First-principles data

We ran DFT-PBEsol on MoFe5 (space group C2/m) (on the lattice of MoCr5) and found that its density of states within about 0.2 eV of the Fermi level is 0.758 states/eV per atom, its spin polarisation near the Fermi level is 15.23 % and its largest spin moment on one atom is 2.334 μB. We ran r²SCAN+SOC on AgSn2 (space group I4/mcm) and found that its density of states within about 0.2 eV of the Fermi level is 0.397 states/eV per atom. When Pd8Te (space group I4/mmm) (uniaxially strained by -1% along [001]) is calculated with vdW-DF2, the density of states within about 0.2 eV of the Fermi level is 1.020 states/eV per atom. We ran AM05 on SrCuP (space group P6_3/mmc) and found that its density of states within about 0.2 eV of the Fermi level is 0.110 states/eV per atom. We ran MS0 on Ni2In3 (space group P-3m1) and found that its density of states within about 0.2 eV of the Fermi level is 0.319 states/eV per atom. We ran DFT-r2SCAN on Ta2ZrC3 (space group Immm) and found that its density of states within about 0.2 eV of the Fermi level is 0.276 states/eV per atom, its Drude plasma energy (mean over directions) is 6.817 eV and its resistivity times mean free path, ρλ (mean over directions) is 9.202 10⁻¹⁶ Ω m². When Nb2PtAu (space group P4/mmm) is calculated with DFT (LDA) (remark: doubtful), the density of states within about 0.2 eV of the Fermi level is 0.691 states/eV per atom and the mean Fermi velocity is 4.557 10⁵ m/s. When TaPd2 (space group Cmcm) is calculated with r²SCAN-L (remark: doubtful), the density of states within about 0.2 eV of the Fermi level is 0.522 states/eV per atom. We ran r²SCAN+rVV10 on NbMo3Al4 (space group Pm) and found that its density of states within about 0.2 eV of the Fermi level is 0.473 states/eV per atom. When YZnSn2 (space group P4/nmm) ((001) biaxial strain, ε = +1%) is calculated with TM, the density of states within about 0.2 eV of the Fermi level is 0.415 states/eV per atom. When ZrCrAu8 (space group P4/m) is calculated with DFT-r2SCAN, the density of states within about 0.2 eV of the Fermi level is 0.385 states/eV per atom and the largest spin moment on one atom is 3.861 μB. We ran rVV10 on SnSTe (space group C2/m) (+1.6% biaxial strain in (100), no Poisson relaxation) and found that its density of states within about 0.2 eV of the Fermi level is 0.356 states/eV per atom, its energy relative to the unstrained cell is 4.588 meV/atom and its mean in-plane stress, positive in tension is 1.480 GPa. When Zr2AgIn (space group Cmmm) (lattice parameters set to Zr2ZnIn values) is calculated with HSEsol+SOC, the density of states within about 0.2 eV of the Fermi level is 0.752 states/eV per atom and the mean Fermi velocity is 4.550 10⁵ m/s. We ran DFT (LDA) on Zr2BiSb (space group R3m) and found that its density of states within about 0.2 eV of the Fermi level is 0.325 states/eV per atom and its mean Fermi velocity is 2.970 10⁵ m/s. When HfPd (space group P4/nmm) is calculated with HISS, the density of states within about 0.2 eV of the Fermi level is 0.480 states/eV per atom. When ScMo5 (space group C2/m) (P = 12 GPa) is calculated with r²SCAN+D3(BJ), the density of states within about 0.2 eV of the Fermi level is 0.608 states/eV per atom. We ran DFT-r2SCAN on Nb2Ta (space group C2/m) (uniaxially strained by +1% along [100]) and found that its density of states within about 0.2 eV of the Fermi level is 1.395 states/eV per atom and its mean Fermi velocity is 4.785 10⁵ m/s. When TaTi2SiC4 (space group P3m1) is calculated with AM05, the density of states within about 0.2 eV of the Fermi level is 0.290 states/eV per atom. We ran DFT (LDA) on ScZn2Ge (space group P4/mmm) and found that its density of states within about 0.2 eV of the Fermi level is 0.269 states/eV per atom and its mean Fermi velocity is 8.541 10⁵ m/s. When VCo2Zn (space group P4/mmm) is calculated with WC, the density of states within about 0.2 eV of the Fermi level is 1.227 states/eV per atom and the mean Fermi velocity is 1.649 10⁵ m/s. When Ga2Sb (space group P63/mmc) (+1.2% uniaxial strain along [0001]) is calculated with MVS, the density of states within about 0.2 eV of the Fermi level is 0.339 states/eV per atom. We ran HSE03 on dihafnium sulfide (Hf2S) (space group P6_3/mmc) (uniaxially strained by +2.4% along [11-20]) and found that its density of states within about 0.2 eV of the Fermi level is 0.340 states/eV per atom, its energy relative to the unstrained cell is 6.195 meV/atom and its uniaxial stress, positive in tension is 3.997 GPa. We ran DFT-HSE06 on HfZrGa2 (space group Amm2) and found that its density of states within about 0.2 eV of the Fermi level is 0.409 states/eV per atom and its mean Fermi velocity is 5.860 10⁵ m/s. We ran DFT-PBEsol on In4NAs3 (space group P3m1) and found that its density of states within about 0.2 eV of the Fermi level is 0.102 states/eV per atom. When Pt2CuAl (space group Fm-3m) is calculated with DFT-PBEsol, the density of states within about 0.2 eV of the Fermi level is 0.459 states/eV per atom, the mean Fermi velocity is 6.232 10⁵ m/s and the energy relative to the P4/mmm structure is 52.03 meV/atom. When NbWSbP (space group Imm2) (lattice parameters set to NbWAsP values) is calculated with DFT-r2SCAN, the density of states within about 0.2 eV of the Fermi level is 0.356 states/eV per atom, the mean Fermi velocity is 5.390 10⁵ m/s, the Drude plasma energy (mean over directions) is 4.410 eV and the resistivity times mean free path, ρλ (mean over directions) is 15.30 10⁻¹⁶ Ω m². We ran WC on NbRuB (space group P-62m) and found that its density of states within about 0.2 eV of the Fermi level is 0.630 states/eV per atom. When Sc2AlIn (space group Fm-3m) (lattice parameters set to Sc2ZnIn values) is calculated with DFT-HSE06, the density of states within about 0.2 eV of the Fermi level is 0.378 states/eV per atom and the mean Fermi velocity is 4.112 10⁵ m/s. We ran r²SCAN+D3(BJ) on Sn3S5Se (space group P3m1) (lattice parameters set to V3S5Se values) and found that its density of states within about 0.2 eV of the Fermi level is 0.274 states/eV per atom. When Zr4InSnN2 (space group P-6m2) is calculated with vdW-DF3-opt2, the density of states within about 0.2 eV of the Fermi level is 0.443 states/eV per atom. We ran DFT-PBEsol on Hf3Zn2In (space group P4/mmm) (+0.5% uniaxial strain along [001]) and found that its density of states within about 0.2 eV of the Fermi level is 0.731 states/eV per atom, its energy relative to the unstrained cell is 0.072 meV/atom and its uniaxial stress, positive in tension is 0.524 GPa. We ran optPBE-vdW on CdGaSn2 (space group P4/mmm) (lattice parameters set to InGaSn2 values) (remark: doubtful) and found that its density of states within about 0.2 eV of the Fermi level is 0.525 states/eV per atom and its mean Fermi velocity is 10.22 10⁵ m/s.